One Ne atom in TiSi2O6 (amorphous) was studied in r2SCAN+rVV10 (remark: not checked against measurements; a learned potential made the glass; in some cells counted from a lower form of the glass), where its 5-cell median of the bottleneck energy on the easiest diffusion path through the glass, relative to the most stable site equals 0.52 eV and its ZPE-corrected diffusion barrier (highest point on the lowest-barrier path through the glass, relative to the most stable site, median of 5 cells) equals 0.54 eV.
CN adsorbed on Ni/Si-terminated NiSi(111) was studied in rev-vdW-DF2, where its d(C_ads–Ni_surf), shortest equals 1.88 Å, its d(N_ads–Si_surf), shortest equals 1.84 Å and its C–N bond distance in the adsorbate equals 1.32 Å.
Within DFT-r2SCAN, an ordered alloy with Os substituting for 1 of 16 Ru atoms in Ru (space group P6_3/mmc) (P-6m2 Ru15Os cell, zero net charge, [0001] tensile loading, transverse and shear stresses relaxed) is found to have an ε_trans (⊥ load, ⊥ [2-1-10]) at ε_axial = +1% of -0.2 %, an ε_trans (⊥ load, ⊥ [2-1-10]) at ε_axial = +2.5% of -0.5 %, an ε_trans (⊥ load, ⊥ [2-1-10]) at ε_axial = +5% of -1.0 %, an ε_trans (⊥ load, ⊥ [2-1-10]) at ε_axial = +7.5% of -1.3 %, an ε_trans (⊥ load, ⊥ [2-1-10]) at ε_axial = +8.8% of -1.5 % and an ε_trans (⊥ load, ⊥ [2-1-10]) at ε_axial = +10% of -1.7 %.
An O atom (neighbours Zn at 2.10 Å (which has 5 O), In at 2.19 Å (5 O), In at 2.21 Å (5 O), In at 2.48 Å (6 O), In at 2.53 Å (6 O)) in amorphous phase of In-Ga-Zn-O with 2:1:3 cation stoichiometry (sample 7, generated by quenching, no defect introduced, smeared by 1 eV, energy axis anchored to the peak position measured for ZnO) was studied in r2SCAN with a full core hole (remark: such values missed their lab check; a learned potential made the glass), where its O K-edge absorption onset at a cross section of 0.25 Mb equals 531.65 eV, its O K-edge XAS centroid (528–548 eV) equals 537.80 eV and its O K-edge absorption peak energy (single peak) equals 533.2 eV.